First-principles data

rev-vdW-DF2 run on Ni(CH2CHCH2)(a) → Ni(a) + CH2CHCH2(a) on the NiAl(110) surface terminated by both Al and Ni finished: Ni-C bond length in the transition state (breaking bond) = 2.40 Å, magnitude of the imaginary frequency at the transition state in the rigid-slab approximation = 102 1/cm, net atomic Bader charges summed over the adsorbate in the transition state = -1.11 e, ZPE(TS) − ZPE(reactant state) = -0.06 eV
rev-vdW-DF2 run on fragmentation of adsorbed Ni(CO)4 into Ni(CO)3 and CO adspecies on Si-terminated NiSi2(111) finished: Ni-C bond length in the transition state (breaking bond) = 2.29 Å, magnitude of the imaginary frequency at the transition state in the rigid-slab approximation = 108 1/cm, net atomic Bader charges summed over the adsorbate in the transition state = -1.05 e, ZPE(TS) − ZPE(reactant state) = -0.05 eV